B₂InNSb₂ (space group Cm, #8) was studied in r2SCAN meta-GGA, where its theoretical density equals 5.777 g cm⁻³, its mean NN distance equals 2.013 Å, its a-axis lattice constant equals 12.00 Å, its unit-cell edge length b equals 2.838 Å, its unit cell dimension c equals 6.757 Å and its interaxial angle β in the conventional cell equals 100.3 deg.

Within r2SCAN meta-GGA, AgAlS₃SeZn₂ (space group Cm, #8) is found to have a theoretical density of 4.327 g cm⁻³, a mean NN distance of 2.330 Å, an a-axis lattice constant of 7.913 Å, a unit-cell edge length b of 7.941 Å, a unit cell dimension c of 6.641 Å and an interaxial angle β in the conventional cell of 125.8 deg.

Within r2SCAN meta-GGA, Hf3Ru2Fe (space group P4/mmm) is found to have a theoretical density of 13.37 g cm⁻³, a mean NN distance of 2.762 Å, an a-axis lattice constant of 3.209 Å, a unit cell dimension c of 9.571 Å and a ⟨d_NN⟩ (Fe site, 8-fold coordination) of 2.740 Å.

AsCuZn₂ (space group Fm3̄m, #225) was studied in r2SCAN meta-GGA, where its theoretical density equals 7.301 g cm⁻³, its mean NN distance equals 2.709 Å, its a-axis lattice constant equals 6.257 Å and its ⟨d_NN⟩ (Zn site, 8-fold coordination) equals 2.709 Å.

Within r2SCAN meta-GGA, V2Os3 (space group I4/mmm) is found to have a theoretical density of 16.19 g cm⁻³, a mean NN distance of 2.528 Å and a mean separation ⟨d⟩ between osmium and its 8 closest neighbors of 2.661 Å.

BrO₄Sb₂Sm (space group P4/mmm, #123) was studied in DFT (PBEsol), where its theoretical density equals 6.886 g cm⁻³, its mean NN distance equals 2.341 Å, its a-axis lattice constant equals 3.802 Å, its unit cell dimension c equals 8.974 Å and its ⟨d_NN⟩ (Sb site, 4-fold coordination) equals 2.164 Å.

MgPbS₃Se₃Sn₄ (space group P2/m, #10) was studied in DFT (PBEsol), where its theoretical density equals 5.852 g cm⁻³, its mean NN distance equals 2.809 Å, its a-axis lattice constant equals 7.205 Å, its unit-cell edge length b equals 4.100 Å, its unit cell dimension c equals 9.985 Å and its interaxial angle β in the conventional cell equals 90.03 deg.

Within r2SCAN meta-GGA, RbK2H3 (space group Immm) is found to have a theoretical density of 1.827 g cm⁻³, a mean NN distance of 2.727 Å, an a-axis lattice constant of 4.004 Å, a unit-cell edge length b of 5.410 Å, a unit cell dimension c of 13.99 Å and a ⟨d_NN⟩ (K site, 5-fold coordination) of 2.703 Å.

Within DFT (PBEsol), WVO4 (space group Imm2) is found to have a theoretical density of 4.811 g cm⁻³, a mean NN distance of 1.861 Å, an a-axis lattice constant of 3.898 Å, a unit-cell edge length b of 5.851 Å, a unit cell dimension c of 9.043 Å and a ⟨d_NN⟩ (V site, 5-fold coordination) of 1.923 Å.

Within r2SCAN meta-GGA, CdCs₂GeS₄ (space group I4̄, #82) is found to have a theoretical density of 3.903 g cm⁻³, a mean NN distance of 2.595 Å, an a-axis lattice constant of 7.513 Å, a unit cell dimension c of 8.728 Å and an avg. 1NN shell distance (Cs site) of 3.603 Å.

Within r2SCAN meta-GGA, AlCuMo₆ (space group Pm3̄, #200) is found to have a theoretical density of 9.290 g cm⁻³, a mean NN distance of 2.517 Å, an a-axis lattice constant of 4.920 Å and a ⟨d_NN⟩ (Cu site, 12-fold coordination) of 2.755 Å.

Within r2SCAN meta-GGA, BeCu₂GeSSe₃ (space group Cm, #8) is found to have a theoretical density of 5.095 g cm⁻³, a mean NN distance of 2.237 Å, an a-axis lattice constant of 7.458 Å, a unit-cell edge length b of 7.538 Å, a unit cell dimension c of 6.674 Å and an interaxial angle β in the conventional cell of 123.9 deg.

Within r2SCAN meta-GGA, Be₂OTe (space group Cmmm, #65) is found to have a theoretical density of 4.659 g cm⁻³, a mean NN distance of 1.884 Å, an a-axis lattice constant of 7.489 Å, a unit-cell edge length b of 9.006 Å, a unit cell dimension c of 3.416 Å and a mean separation ⟨d⟩ between oxygen and its 4 closest neighbors of 1.756 Å.

Within r2SCAN+D3(BJ), V3S2Se3Te (space group Cm) is found to have a theoretical density of 5.285 g cm⁻³, a mean NN distance of 2.433 Å, an a-axis lattice constant of 17.20 Å, a unit-cell edge length b of 3.317 Å, a unit cell dimension c of 6.670 Å and an interaxial angle β in the conventional cell of 106.3 deg.

RhRu₂Sc₃ (space group P3̄m1, #164) was studied in DFT (PBEsol), where its theoretical density equals 7.628 g cm⁻³, its mean NN distance equals 2.740 Å, its a-axis lattice constant equals 4.487 Å, its unit cell dimension c equals 5.493 Å, its mean separation ⟨d⟩ between rhodium and its 8 closest neighbors equals 2.752 Å and its mean separation ⟨d⟩ between ruthenium and its 8 closest neighbors equals 2.745 Å.

Within r2SCAN meta-GGA, Co₃NbSi₄ (space group R3, #146) is found to have a theoretical density of 6.503 g cm⁻³, a mean NN distance of 2.317 Å, an a-axis lattice constant of 6.407 Å, a unit cell dimension c of 8.232 Å and a ⟨d_NN⟩ (Nb site, 13-fold coordination) of 2.671 Å.

Within r2SCAN meta-GGA, AlGaO₈Ta₂ (space group Cm, #8) is found to have a theoretical density of 6.712 g cm⁻³, a mean NN distance of 1.876 Å, an a-axis lattice constant of 12.30 Å, a unit-cell edge length b of 3.795 Å, a unit cell dimension c of 6.527 Å and an interaxial angle β in the conventional cell of 107.7 deg.

Within r2SCAN meta-GGA, AgCd₂GaSe₄ (space group I4̄, #82) is found to have a theoretical density of 5.556 g cm⁻³, a mean NN distance of 2.511 Å, an a-axis lattice constant of 5.970 Å, a unit cell dimension c of 12.04 Å and a ⟨d_NN⟩ (Ag site, 4-fold coordination) of 2.637 Å. As measured, AgCd2GaSe4 (orthorhombic wurtzite superstructure) has a density of 5.763 g/cm³ (calculated from lattice parameters).

Within r2SCAN meta-GGA, Ba₄IPTe₂ (space group I4/mmm, #139) is found to have a theoretical density of 4.700 g cm⁻³, a mean NN distance of 3.342 Å, an a-axis lattice constant of 6.949 Å, a unit cell dimension c of 14.08 Å and a ⟨d_NN⟩ (P site, 6-fold coordination) of 3.351 Å.

Within r2SCAN meta-GGA, MoTaWZr (space group F4̄3m, #216) is found to have a theoretical density of 13.01 g cm⁻³, a mean NN distance of 2.839 Å, an a-axis lattice constant of 6.556 Å and a ⟨d_NN⟩ (Zr site, 8-fold coordination) of 2.839 Å.

S₅Ta₂TeW (space group P3m1, #156) was studied in rVV10, where its theoretical density equals 7.495 g cm⁻³, its mean NN distance equals 2.519 Å, its a-axis lattice constant equals 3.361 Å, its unit cell dimension c equals 18.88 Å and its ⟨d_NN⟩ (Ta site, 6-fold coordination) equals 2.573 Å.

Within r2SCAN meta-GGA, Cd₄STe₃ (space group P3m1, #156) is found to have a theoretical density of 5.494 g cm⁻³, a mean NN distance of 2.725 Å, an a-axis lattice constant of 4.519 Å, a unit cell dimension c of 14.78 Å and a ⟨d_NN⟩ (Cd site, 4-fold coordination) of 2.772 Å.

Within r2SCAN meta-GGA, CaAl4As4Se (space group R3m) is found to have a theoretical density of 3.530 g cm⁻³, a mean NN distance of 2.491 Å, an a-axis lattice constant of 4.067 Å, a unit cell dimension c of 51.89 Å and a ⟨d_NN⟩ (Ca site, 4-fold coordination) of 2.783 Å.

Within r2SCAN meta-GGA, Al₅InN₄P₂ (space group R3, #146) is found to have a theoretical density of 3.382 g cm⁻³, a mean NN distance of 1.969 Å, an a-axis lattice constant of 5.950 Å, a unit cell dimension c of 17.66 Å and a ⟨d_NN⟩ (P site, 4-fold coordination) of 2.348 Å.